Relaxed structures from a DFT study of these cases:
- C on Ga's site with added H near the interface of Al2O3 on GaN(0001)
- C on Ga's site near the interface of Al2O3 on GaN(0001)

They can include metastable forms and reference structures, such as a clean host or a free molecule. Learned potentials proposed many of the starting structures, and made any amorphous part.

A periodic cell (Al52CGa74H5N75O79, charge -1, net moment 1 μB), relaxed in r2SCAN:
286
Lattice="11.4785 0 0 -0.4415 11.47 0 -0.3313 -0.3754 23.6772" pbc="T T T"
N 7.858 5.495 0.033
N 0.791 10.09 0.029
N 8.737 2.455 0.099
N 2.524 4.005 0.088
N 10.951 4.787 0.105
N 6.961 8.553 0.143
N 6.535 0.175 0.22
N 0.334 1.69 0.174
N 4.748 6.263 0.152
N 1.684 7.064 0.24
N 3.906 9.366 0.183
N 10.043 7.832 0.284
N 9.148 10.887 0.275
Ga 5.155 1.484 0.67
Ga 2.155 2.192 0.696
Ga 10.471 3.012 0.75
Ga 7.353 3.735 0.666
Ga 4.311 4.472 0.746
Ga 2.542 10.627 0.734
Ga 8.296 0.733 0.838
Ga 1.218 5.246 0.789
Ga 9.575 6.003 0.787
Ga 6.551 6.75 0.761
Ga 3.483 7.572 0.804
Ga 0.34 8.36 0.82
Ga 5.669 9.831 0.816
Ga 10.96 11.34 0.78
Ga 8.681 9.082 0.874
N 5.181 1.454 2.657
N 2.107 2.211 2.662
N 10.495 2.98 2.7
N 7.389 3.737 2.664
N 4.305 4.501 2.706
N 1.222 5.273 2.73
N 9.604 6.022 2.734
N 6.524 6.797 2.718
N 3.434 7.572 2.741
N 2.538 10.634 2.696
N 10.947 11.388 2.72
N 8.28 0.702 2.763
N 0.35 8.341 2.754
N 8.715 9.101 2.792
N 5.646 9.867 2.75
Ga 3.428 0.949 3.334
Ga 0.347 1.71 3.343
Ga 5.635 3.228 3.331
Ga 2.546 3.986 3.347
Ga 7.832 5.508 3.35
Ga 6.503 0.197 3.361
Ga 8.72 2.495 3.358
Ga 10.933 4.757 3.366
Ga 4.759 6.284 3.352
Ga 1.669 7.055 3.379
Ga 10.049 7.811 3.367
Ga 6.95 8.577 3.396
Ga 3.867 9.368 3.357
Ga 0.791 10.128 3.382
Ga 9.172 10.895 3.381
N 6.509 0.2 5.308
N 3.42 0.959 5.29
N 0.342 1.716 5.296
N 8.728 2.485 5.311
N 5.633 3.245 5.29
N 2.538 3.998 5.303
N 10.929 4.758 5.31
N 7.834 5.532 5.296
N 4.753 6.308 5.303
N 1.656 7.058 5.325
N 10.045 7.82 5.306
N 6.956 8.601 5.333
N 3.864 9.376 5.305
N 0.78 10.134 5.32
N 9.176 10.899 5.321
Ga 5.18 1.468 5.947
Ga 7.399 3.756 5.949
Ga 4.306 4.523 5.931
Ga 9.6 6.037 5.946
Ga 3.429 7.589 5.934
Ga 0.32 8.347 5.942
Ga 11.378 -0.058 5.968
Ga 8.282 0.696 5.954
Ga 2.096 2.22 5.967
Ga 10.496 2.977 5.965
Ga 1.209 5.264 5.955
Ga 6.524 6.812 5.955
Ga 8.737 9.109 5.961
Ga 5.633 9.886 5.955
Ga 2.545 10.651 5.954
N -0.089 -0.055 7.914
N 8.285 0.687 7.902
N 5.168 1.483 7.891
N 2.088 2.23 7.927
N 10.501 2.961 7.918
N 7.401 3.761 7.894
N 4.298 4.552 7.879
N 1.191 5.265 7.911
N 9.594 6.027 7.875
N 6.53 6.839 7.897
N 3.418 7.611 7.886
N 0.309 8.363 7.876
N 8.754 9.12 7.891
N 5.632 9.907 7.897
N 2.541 10.664 7.897
Ga 1.627 7.09 8.442
Ga 6.506 0.232 8.55
Ga 8.72 2.468 8.535
Ga 5.623 3.271 8.509
Ga 2.552 4.014 8.544
Ga 4.756 6.345 8.51
Ga 6.987 8.643 8.526
Ga 3.866 9.401 8.534
Ga 0.782 10.124 8.536
Ga 3.416 0.966 8.581
Ga 0.337 1.699 8.622
Ga 10.874 4.76 8.557
Ga 7.842 5.552 8.564
Ga 10.041 7.797 8.603
Ga 9.19 10.893 8.569
N 5.607 3.308 10.43
N 4.777 6.39 10.441
N 6.49 0.309 10.498
N 3.402 0.98 10.535
N 8.7 2.45 10.468
N 2.58 4.004 10.513
N 10.775 4.685 10.521
N 7.8 5.529 10.516
C 1.459 6.93 10.456
N 9.995 7.725 10.467
N 7.001 8.704 10.453
N 3.917 9.489 10.474
N 0.846 10.205 10.473
N 9.224 10.903 10.516
N 0.34 1.678 10.622
H 0.598 9.279 10.828
Ga 1.077 5.073 11.037
Ga 10.419 2.909 11.149
Ga 7.378 3.741 11.057
Ga 4.358 4.614 11.09
Ga 6.571 6.899 11.088
Ga 8.86 9.083 11.084
Ga 5.708 9.988 11.065
Ga 8.285 0.676 11.171
Ga 5.143 1.576 11.173
Ga 2.118 2.238 11.229
Ga 3.734 7.78 11.24
Ga 2.569 10.675 11.218
Ga -0.077 -0.146 11.284
Ga 9.547 6.077 11.258
N 1.823 7.6 11.418
H 8.32 0.623 12.705
O 4.795 1.998 12.939
O 7.316 3.38 12.885
O 4.788 4.809 12.923
O 1.032 5.026 12.864
O 6.696 7.396 12.858
O 9.134 9.004 12.934
O 5.424 9.985 12.887
O 4.058 7.536 12.994
O 1.827 2.49 13.076
O 10.364 2.988 13.083
O 9.066 6.095 13.136
O -0.165 10.789 13.065
O 2.628 10.9 13.1
Al 8.262 7.68 13.69
O 0.189 7.893 13.719
Al 5.617 3.339 13.753
Al 0.454 3.6 13.841
Al 8.712 2.886 13.895
Al 5.433 8.37 13.867
Al 4.231 10.828 13.923
Al 4.077 6.069 13.986
Al 0.833 6.377 14.007
Al 10.667 9.3 13.985
Al 1.627 -0.17 14.315
Al 2.836 2.507 14.56
O 8.639 1.309 14.757
O 2.463 6.15 14.783
O -0.319 5.169 14.861
Al 9.307 5.688 14.93
O 7.001 8.61 14.902
O 5.499 0.467 15
O 4.137 3.67 15.018
O 4.316 9.398 14.99
O 0.359 0.944 15.069
O 5.142 6.827 15.132
O 6.635 2.952 15.244
O 8.962 3.967 15.222
O 9.446 7.519 15.18
O 9.509 10.226 15.224
O 2.995 0.868 15.257
Al 10.141 0.498 15.361
O 1.362 3.222 15.42
O 0.841 9.929 15.366
Al 7.006 1.143 15.585
O 7.507 5.866 15.773
Al 8.023 9.611 15.964
Al 6.543 7.3 16.186
Al 7.454 4.163 16.35
Al 4.469 0.842 16.491
Al 2.417 6.458 16.528
O 7.272 11.07 16.543
Al 0.62 1.956 16.63
Al -0.167 4.981 16.64
Al 4.064 9.13 16.664
Al 4.365 3.973 16.757
O 10.341 1.33 16.892
O 2.563 8.196 16.852
Al 1.014 9.194 16.902
O 9.747 5.769 17.031
O 0.782 6.341 16.995
Al 9.607 7.554 17.03
O 6.137 1.397 17.204
O 7.977 8.288 17.167
O 3.827 2.378 17.294
O 5.931 4.467 17.438
O 5.326 8.048 17.382
O 10.813 8.826 17.421
O 3.947 10.741 17.448
O -0.094 3.475 17.544
O 3.272 5.222 17.46
O 8.506 3.758 17.82
Al 9.598 2.417 18.038
Al 7.156 0.338 18.066
O 1.515 1.377 18.113
O 1.581 9.86 18.518
Al 9.066 5.311 18.718
O 8.492 1.156 18.77
Al 3.295 2.315 18.971
O 9.709 7.21 19.038
Al 5.065 7.662 19.084
Al 10.274 9.255 19.096
Al 1.524 -0.023 19.219
Al 5.891 4.619 19.247
O 5.902 10.76 19.232
O 2.118 3.664 19.344
Al 4.08 10.643 19.344
O -0.628 10.981 19.297
Al 0.301 3.428 19.415
Al 2.923 5.306 19.379
O 3.746 8.8 19.446
O 8.69 10.092 19.362
O 10.569 2.145 19.544
O 10.701 4.919 19.517
O 4.648 6 19.477
O 1.684 6.633 19.502
O 3.395 0.604 19.61
Al 9.858 0.454 19.678
O 4.79 3.256 19.701
O 7.541 5.194 19.726
Al 1.942 8.435 19.665
Al -0.183 6.647 19.82
Al 7.114 9.655 19.846
O 6.501 8.064 19.949
O 0.118 8.493 20.09
O 1.568 -0.272 21.144
O 6.722 2.068 21.348
O 0.539 3.586 21.332
O 3.037 5.114 21.312
O 3.978 10.623 21.325
O 9.314 0.608 21.412
O 5.809 4.756 21.531
O 2.037 8.657 21.484
O 3.395 2.274 21.57
Al 5.23 2.923 21.564
O 8.958 3.842 21.583
O 10.801 6.317 21.571
O 7.231 9.748 21.623
Al 3.162 0.452 21.673
Al 7.605 5.122 21.656
O 8.024 6.912 21.733
O 4.827 7.64 21.749
O 10.023 9.256 21.746
Al 0.466 9.589 21.756
Al 8.345 2.117 21.884
Al 2.233 3.628 21.883
Al 10.608 4.513 21.887
Al 6.631 8.06 21.884
Al 4.476 5.889 21.959
Al 3.666 9.004 22.005
Al 9.634 7.52 22.134
Al 8.752 10.462 22.135
H -0.013 1.296 22.83
H 6.235 -0.226 22.876
H 1.346 6.716 22.897
N 3.09 0.509 23.65
N 5.256 2.864 23.647

A periodic cell (Al52CGa74H5N75O79, charge -3, net moment 1 μB), relaxed in r2SCAN:
286
Lattice="11.4785 0 0 -0.4415 11.47 0 -0.3313 -0.3754 23.6772" pbc="T T T"
N 7.852 5.493 0.024
N 0.785 10.088 0.019
N 8.733 2.454 0.093
N 2.521 4.006 0.083
N 10.947 4.788 0.088
N 4.742 6.261 0.147
N 6.956 8.551 0.138
N 6.531 0.174 0.214
N 0.33 1.689 0.169
N 1.68 7.064 0.236
N 3.903 9.366 0.18
N 10.037 7.832 0.283
N 9.142 10.885 0.273
Ga 5.149 1.484 0.666
Ga 2.151 2.192 0.695
Ga 10.469 3.015 0.747
Ga 7.347 3.734 0.664
Ga 4.306 4.47 0.748
Ga 2.536 10.626 0.733
Ga 8.292 0.733 0.84
Ga 1.211 5.246 0.787
Ga 9.572 6 0.786
Ga 6.546 6.747 0.761
Ga 3.477 7.572 0.805
Ga 0.336 8.359 0.82
Ga 5.666 9.83 0.817
Ga 10.957 11.339 0.78
Ga 8.676 9.08 0.878
N 5.177 1.454 2.652
N 2.104 2.213 2.661
N 10.492 2.982 2.698
N 7.383 3.736 2.659
N 4.299 4.501 2.705
N 1.218 5.274 2.726
N 9.602 6.02 2.734
N 6.521 6.795 2.716
N 3.431 7.571 2.74
N 5.644 9.866 2.749
N 2.533 10.633 2.694
N 10.945 11.385 2.72
N 8.278 0.701 2.763
N 0.347 8.34 2.752
N 8.713 9.098 2.795
Ga 3.424 0.949 3.336
Ga 0.345 1.709 3.345
Ga 5.63 3.227 3.334
Ga 6.499 0.197 3.363
Ga 8.717 2.495 3.359
Ga 2.539 3.989 3.357
Ga 10.934 4.757 3.377
Ga 7.83 5.506 3.352
Ga 4.756 6.283 3.357
Ga 1.666 7.053 3.386
Ga 10.05 7.809 3.377
Ga 6.948 8.575 3.4
Ga 3.863 9.368 3.361
Ga 0.788 10.124 3.39
Ga 9.171 10.893 3.386
N 6.509 0.198 5.309
N 3.416 0.958 5.291
N 0.341 1.71 5.298
N 8.727 2.482 5.311
N 5.63 3.244 5.294
N 2.531 4.003 5.314
N 10.935 4.759 5.323
N 7.834 5.528 5.299
N 4.752 6.306 5.305
N 1.658 7.057 5.327
N 10.052 7.816 5.317
N 6.959 8.597 5.336
N 3.864 9.375 5.307
N 0.778 10.125 5.329
N 9.176 10.894 5.327
Ga 4.301 4.523 5.94
Ga 3.425 7.588 5.947
Ga 11.38 -0.063 5.977
Ga 8.282 0.693 5.957
Ga 5.176 1.466 5.95
Ga 2.094 2.222 5.972
Ga 10.497 2.973 5.968
Ga 7.397 3.752 5.954
Ga 1.212 5.28 5.996
Ga 9.599 6.033 5.955
Ga 6.522 6.808 5.96
Ga 0.332 8.334 5.973
Ga 8.741 9.102 5.969
Ga 5.633 9.883 5.957
Ga 2.543 10.65 5.96
N -0.087 -0.062 7.925
N 8.286 0.68 7.905
N 5.162 1.479 7.896
N 2.083 2.232 7.932
N 10.498 2.951 7.918
N 7.4 3.754 7.899
N 4.294 4.553 7.887
N 9.588 6.023 7.883
N 6.532 6.834 7.901
N 3.43 7.618 7.884
N 0.324 8.348 7.905
N 8.76 9.11 7.901
N 5.64 9.906 7.898
N 2.539 10.665 7.903
N 1.193 5.292 7.953
Ga 6.505 0.23 8.549
Ga 8.72 2.461 8.541
Ga 5.617 3.268 8.509
Ga 4.753 6.351 8.517
Ga 6.989 8.636 8.529
Ga 3.871 9.401 8.529
Ga 0.783 10.112 8.547
Ga 3.407 0.968 8.59
Ga 0.338 1.696 8.63
Ga 2.543 4.018 8.559
Ga 10.871 4.751 8.56
Ga 7.837 5.546 8.574
Ga 1.665 7.121 8.598
Ga 10.055 7.786 8.616
Ga 9.191 10.884 8.573
N 5.594 3.299 10.429
N 4.769 6.396 10.446
N 6.483 0.299 10.495
N 3.387 0.974 10.548
N 8.681 2.42 10.474
N 2.57 3.981 10.524
N 10.711 4.627 10.509
N 7.781 5.517 10.526
N 9.992 7.702 10.483
N 6.998 8.695 10.457
N 3.911 9.494 10.467
N 0.847 10.171 10.491
N 9.224 10.885 10.522
N 0.337 1.659 10.632
C 1.483 6.849 10.577
H 0.614 9.236 10.838
Ga 1.012 5.037 11.001
Ga 7.366 3.723 11.056
Ga 4.343 4.616 11.078
Ga 6.557 6.892 11.104
Ga 8.857 9.065 11.086
Ga 5.701 9.979 11.057
Ga 8.274 0.654 11.175
Ga 5.134 1.567 11.166
Ga 10.402 2.872 11.168
Ga 3.696 7.794 11.24
Ga 2.566 10.668 11.223
Ga -0.074 -0.158 11.282
Ga 2.107 2.241 11.26
Ga 9.54 6.043 11.257
N 1.895 7.424 11.669
H 8.319 0.589 12.709
O 0.958 5.095 12.845
O 4.805 1.963 12.941
O 7.305 3.335 12.882
O 4.853 4.802 12.902
O 6.741 7.41 12.869
O 9.143 9.014 12.942
O 5.449 10.014 12.886
O 4.162 7.543 12.978
O 1.813 2.559 13.097
O 10.358 2.987 13.089
O 9.072 6.083 13.129
O -0.167 10.835 13.08
O 2.628 10.902 13.108
Al 1.282 6.763 13.409
Al 5.616 3.314 13.745
Al 8.303 7.666 13.7
O 0.204 7.987 13.781
Al 8.719 2.879 13.876
Al 0.418 3.738 13.896
Al 5.482 8.404 13.865
Al 4.242 10.85 13.912
Al 4.19 6.072 13.968
Al 10.654 9.357 13.976
Al 1.638 -0.129 14.329
Al 2.804 2.553 14.579
O 2.531 6.238 14.648
O 8.629 1.318 14.766
O 11.066 4.998 14.918
Al 9.367 5.649 14.901
O 7.027 8.64 14.912
O 5.505 0.461 15.017
O 4.117 3.717 14.993
O 4.328 9.41 14.973
O 0.361 0.978 15.081
O 5.189 6.851 15.143
O 3.003 0.905 15.248
O 8.838 3.972 15.195
O 9.448 7.488 15.177
O 9.523 10.251 15.23
O 6.562 2.946 15.273
Al 10.147 0.529 15.363
O 0.879 10 15.408
O 1.383 3.25 15.472
Al 6.998 1.161 15.602
O 7.507 5.892 15.863
Al 8.039 9.64 15.974
Al 6.568 7.335 16.204
Al 7.422 4.176 16.353
Al 2.38 6.46 16.408
Al 4.464 0.851 16.488
Al 0.622 1.982 16.638
Al -0.152 4.974 16.634
Al 4.058 9.131 16.643
O 7.283 11.09 16.556
Al 4.354 3.991 16.735
O 2.561 8.19 16.81
O 10.338 1.34 16.902
Al 1.021 9.189 16.896
O 0.796 6.324 17.009
Al 9.617 7.541 17.005
O 9.764 5.768 17.073
O 6.124 1.39 17.227
O 8.007 8.323 17.175
O 3.823 2.394 17.283
O 3.261 5.257 17.395
O 5.338 8.085 17.382
O 10.822 8.812 17.413
O 3.936 10.74 17.438
O 5.909 4.455 17.451
O -0.112 3.478 17.576
O 8.493 3.753 17.822
Al 9.6 2.428 18.049
Al 7.157 0.343 18.08
O 1.517 1.384 18.118
O 1.587 9.854 18.515
Al 9.057 5.306 18.715
O 8.492 1.162 18.782
Al 3.287 2.319 18.959
O 9.707 7.235 19.064
Al 5.058 7.662 19.071
Al 10.261 9.234 19.087
Al 1.519 -0.029 19.21
Al 5.878 4.615 19.25
O 5.897 10.753 19.23
O 2.115 3.682 19.312
Al 2.905 5.327 19.328
Al 4.072 10.64 19.33
O -0.634 10.971 19.276
Al 0.298 3.432 19.42
O 4.632 6 19.447
O 3.74 8.797 19.437
O 8.684 10.094 19.361
O 1.669 6.64 19.508
O 3.396 0.605 19.599
O 10.572 2.139 19.558
O 10.679 4.918 19.557
Al 9.86 0.449 19.676
O 4.786 3.246 19.701
O 7.531 5.197 19.723
Al 1.938 8.437 19.667
Al -0.191 6.655 19.828
Al 7.11 9.646 19.839
O 6.494 8.056 19.942
O 0.119 8.506 20.095
O 1.562 -0.275 21.13
O 6.719 2.069 21.341
O 0.545 3.589 21.324
O 3.032 5.116 21.294
O 3.971 10.62 21.314
O 9.307 0.603 21.41
O 5.799 4.76 21.515
O 2.037 8.658 21.482
O 3.382 2.274 21.558
Al 5.223 2.92 21.559
O 8.95 3.841 21.576
O 10.807 6.33 21.58
O 7.224 9.742 21.616
Al 3.155 0.451 21.666
Al 7.599 5.121 21.653
O 8.021 6.911 21.728
O 4.82 7.637 21.74
O 10.012 9.257 21.742
Al 0.46 9.587 21.75
Al 8.341 2.116 21.881
Al 2.234 3.636 21.882
Al 10.604 4.519 21.866
Al 6.624 8.055 21.883
Al 4.463 5.887 21.958
Al 3.664 9.005 22.006
Al 9.628 7.522 22.135
Al 8.743 10.459 22.136
H -0.017 1.295 22.824
H 6.232 -0.228 22.87
H 1.341 6.716 22.892
N 3.085 0.506 23.638
N 5.249 2.864 23.633

A periodic cell (Al52CGa74H5N75O79, charge +1, net moment 1 μB), relaxed in r2SCAN:
286
Lattice="11.4785 0 0 -0.4415 11.47 0 -0.3313 -0.3754 23.6772" pbc="T T T"
N 7.861 5.503 0.041
N 0.793 10.096 0.038
N 8.74 2.465 0.11
N 2.527 4.01 0.087
N 10.952 4.793 0.128
N 6.539 0.181 0.23
N 0.336 1.697 0.189
N 4.751 6.269 0.164
N 6.963 8.56 0.15
N 3.907 9.372 0.188
N 1.686 7.068 0.25
N 10.045 7.838 0.291
N 9.152 10.895 0.286
Ga 5.16 1.491 0.672
Ga 2.16 2.199 0.698
Ga 7.355 3.744 0.672
Ga 4.315 4.475 0.748
Ga 2.546 10.634 0.737
Ga 8.298 0.742 0.845
Ga 10.473 3.016 0.764
Ga 1.224 5.249 0.795
Ga 9.575 6.011 0.798
Ga 6.556 6.756 0.766
Ga 3.487 7.58 0.807
Ga 0.343 8.365 0.824
Ga 5.671 9.837 0.818
Ga 10.964 11.348 0.787
Ga 8.683 9.09 0.878
N 5.188 1.457 2.668
N 2.115 2.214 2.672
N 10.503 2.988 2.72
N 7.399 3.745 2.679
N 4.313 4.502 2.714
N 1.23 5.272 2.739
N 6.537 6.801 2.731
N 3.447 7.576 2.748
N 2.545 10.638 2.705
N 10.954 11.394 2.734
N 8.286 0.711 2.776
N 9.615 6.029 2.751
N 0.358 8.344 2.765
N 8.723 9.107 2.804
N 5.652 9.872 2.76
Ga 3.436 0.951 3.335
Ga 0.356 1.718 3.347
Ga 5.645 3.23 3.331
Ga 2.555 3.987 3.349
Ga 4.771 6.284 3.347
Ga 6.508 0.202 3.362
Ga 8.729 2.502 3.366
Ga 10.944 4.765 3.377
Ga 7.845 5.514 3.357
Ga 1.684 7.052 3.367
Ga 10.058 7.817 3.369
Ga 6.956 8.583 3.394
Ga 3.874 9.373 3.356
Ga 0.799 10.133 3.378
Ga 9.177 10.904 3.378
N 6.518 0.202 5.32
N 3.427 0.954 5.304
N 0.35 1.722 5.312
N 8.745 2.495 5.331
N 5.652 3.243 5.301
N 2.551 3.994 5.313
N 10.945 4.772 5.34
N 7.862 5.539 5.319
N 4.775 6.302 5.306
N 1.684 7.047 5.317
N 10.062 7.831 5.327
N 6.967 8.608 5.344
N 3.871 9.377 5.316
N 0.786 10.134 5.33
N 9.18 10.91 5.331
Ga 5.187 1.469 5.946
Ga 4.322 4.516 5.922
Ga 6.541 6.814 5.943
Ga 3.452 7.581 5.921
Ga 0.363 8.331 5.907
Ga 8.744 9.123 5.941
Ga 11.383 -0.053 5.953
Ga 8.286 0.709 5.951
Ga 2.109 2.219 5.967
Ga 10.512 2.988 5.975
Ga 7.413 3.763 5.952
Ga 1.235 5.267 5.96
Ga 9.622 6.05 5.959
Ga 5.636 9.89 5.95
Ga 2.55 10.648 5.953
N -0.091 -0.057 7.919
N 8.286 0.707 7.914
N 5.167 1.474 7.903
N 2.099 2.217 7.938
N 10.525 2.989 7.95
N 7.427 3.784 7.911
N 4.321 4.532 7.874
N 1.231 5.263 7.934
N 9.638 6.082 7.939
N 6.563 6.841 7.896
N 3.457 7.588 7.873
N 0.388 8.316 7.853
N 8.768 9.139 7.905
N 5.631 9.902 7.91
N 2.523 10.64 7.925
Ga 6.505 0.228 8.545
Ga 8.74 2.49 8.537
Ga 5.645 3.26 8.502
Ga 2.582 3.994 8.545
Ga 4.791 6.317 8.482
Ga 1.705 7.058 8.492
Ga 10.108 7.876 8.483
Ga 6.987 8.643 8.5
Ga 3.862 9.372 8.524
Ga 0.753 10.094 8.478
Ga 3.414 0.944 8.583
Ga 0.352 1.698 8.616
Ga 10.928 4.786 8.577
Ga 7.873 5.572 8.562
Ga 9.183 10.927 8.559
N 5.654 3.275 10.43
N 4.834 6.332 10.411
N 1.892 6.89 10.44
N 7.021 8.695 10.444
N 6.473 0.27 10.496
N 3.352 0.883 10.546
N 8.745 2.497 10.477
N 2.618 3.974 10.519
N 7.912 5.615 10.534
N 10.39 8.021 10.467
N 3.838 9.38 10.475
N 0.628 9.811 10.454
N 9.203 10.952 10.522
N 0.349 1.643 10.629
N 10.905 4.788 10.565
C 0.014 8.68 10.939
Ga 7.415 3.779 11.059
Ga 4.399 4.57 11.081
Ga 1.24 5.205 11.071
Ga 6.559 6.894 11.092
Ga 3.554 7.6 11.117
Ga 8.728 9.232 11.145
Ga 5.626 9.95 11.064
Ga 8.242 0.739 11.177
Ga 5.129 1.533 11.166
Ga 2.13 2.215 11.238
Ga 10.473 2.96 11.158
Ga 2.499 10.555 11.227
Ga -0.147 -0.114 11.357
Ga 9.64 6.062 11.356
H 0.367 8.326 11.918
H 8.297 0.622 12.705
O 6.629 7.407 12.845
O 4.785 1.959 12.926
O 7.32 3.391 12.869
O 4.789 4.787 12.915
O 1.094 5.042 12.886
O 3.901 7.496 12.906
O 9.128 8.933 12.898
O 5.334 9.987 12.873
O 1.826 2.466 13.065
O 10.38 3.012 13.076
O 9.069 6.129 13.146
O -0.202 10.724 13.056
O 2.547 10.828 13.078
O 0.218 7.818 13.611
Al 5.607 3.314 13.749
Al 8.18 7.683 13.714
Al 0.483 3.594 13.842
Al 5.319 8.375 13.832
Al 8.71 2.904 13.898
Al 4.045 6.053 13.948
Al 4.159 10.873 13.941
Al 0.857 6.334 14.091
Al 10.652 9.184 14.125
Al 1.139 11.222 14.318
Al 2.839 2.438 14.552
O 8.645 1.318 14.734
O 2.482 6.122 14.823
O -0.307 5.143 14.871
O 6.966 8.635 14.87
O 5.519 0.465 14.999
O 4.137 3.611 15.001
Al 9.327 5.722 14.965
O 4.244 9.41 14.974
O 0.367 0.874 15.098
O 5.112 6.866 15.056
O 3.027 0.765 15.198
O 6.654 2.958 15.218
O 8.956 4.002 15.203
O 9.512 7.601 15.151
O 9.456 10.231 15.199
O 0.726 9.796 15.314
Al 10.126 0.496 15.37
O 1.377 3.162 15.399
Al 7.017 1.156 15.586
O 7.505 5.916 15.689
Al 7.977 9.631 15.96
Al 6.505 7.319 16.151
Al 7.446 4.197 16.315
Al 4.493 0.834 16.501
Al 0.61 1.959 16.638
Al 2.424 6.473 16.556
O 7.272 11.098 16.552
Al 4.344 3.958 16.742
Al -0.177 5.018 16.669
Al 4.049 9.146 16.665
O 2.556 8.213 16.849
O 10.32 1.38 16.869
O 0.749 6.429 16.907
Al 0.98 9.157 16.912
O 9.721 5.807 16.977
Al 9.585 7.593 17.062
O 7.94 8.283 17.128
O 6.14 1.424 17.2
O 3.807 2.359 17.275
O 5.919 4.499 17.389
O 5.301 8.038 17.356
O 10.769 8.874 17.435
O -0.06 3.502 17.529
O 3.244 5.202 17.456
O 3.956 10.747 17.453
O 8.501 3.796 17.789
Al 9.575 2.443 18.038
Al 7.149 0.365 18.079
O 1.507 1.369 18.099
O 1.557 9.86 18.502
Al 9.051 5.336 18.712
O 8.486 1.186 18.775
Al 3.294 2.316 18.967
O 9.685 7.21 19.011
Al 5.063 7.673 19.076
Al 10.269 9.3 19.12
Al 1.525 -0.018 19.221
Al 5.884 4.632 19.216
O 5.898 10.785 19.239
O -0.634 11.011 19.319
Al 0.299 3.453 19.414
O 2.119 3.661 19.354
Al 2.924 5.306 19.391
O 3.739 8.81 19.433
O 8.678 10.116 19.354
Al 4.081 10.651 19.359
O 10.562 2.177 19.53
O 10.707 4.949 19.453
O 4.645 6.008 19.45
O 1.672 6.635 19.466
O 3.389 0.607 19.605
Al 9.853 0.488 19.688
O 4.792 3.268 19.674
O 7.529 5.201 19.714
Al 1.937 8.439 19.662
Al -0.199 6.659 19.818
O 6.494 8.088 19.94
Al 7.107 9.681 19.86
O 0.107 8.493 20.082
O 1.574 -0.272 21.148
O 6.724 2.081 21.348
O 0.53 3.618 21.327
O 3.037 5.129 21.31
O 3.974 10.625 21.326
O 9.314 0.624 21.42
O 5.802 4.764 21.534
O 2.031 8.653 21.48
O 3.402 2.286 21.565
Al 5.232 2.935 21.56
O 8.958 3.856 21.584
O 10.779 6.314 21.56
O 7.233 9.758 21.633
Al 3.163 0.46 21.679
Al 7.599 5.13 21.653
O 8.017 6.92 21.73
O 4.825 7.645 21.747
O 10.022 9.264 21.744
Al 0.469 9.597 21.767
Al 8.342 2.131 21.894
Al 2.231 3.638 21.877
Al 10.602 4.519 21.924
Al 6.627 8.069 21.886
Al 4.476 5.896 21.974
Al 3.661 9.007 22.008
Al 9.626 7.526 22.14
Al 8.755 10.475 22.144
H -0.016 1.304 22.844
H 6.242 -0.22 22.885
H 1.351 6.719 22.907
N 3.093 0.517 23.655
N 5.261 2.87 23.655
